Simulation summary

compound, space group, theory, relative total energy (Pm3̄m phase taken as zero) [meV atom⁻¹]
Bi, Fm3̄m, SevenNet-l3i5 (machine-learned potential), 75.89